First-principles data

Sb-site P (P_Sb) in Au7AgIn2Sb2 [No. 139] (1 in 4) was studied in MACE-MPA-0 (machine-learned potential), where its substitution energy E_sub equals 0.95 eV.